With PBEsol, we obtain for hexagonal TaRhCo (P63/mmc, no. 194) (biaxial ε_∥ = +3%, (0001) plane) a lowest optical phonon at the zone centre (negative if imaginary) of 74.56 cm⁻¹.

Calculations on tetragonal manganese mononitride with rev-vdW-DF2+SOC yield a net moment of 0.00 μB/atom.

Calculations on trigonal ordered Ga1.5Al1.5PBi2 (P3m1, no. 156) with PET-MAD-S 1.6 (machine-learned potential) yield a volume of 28.0 Å³/atom.

With PBEsol, we obtain for columbite magnesium metaniobate a static permittivity of 22.2. When it is measured, the static permittivity is 21.4 (ceramic, at microwave frequency).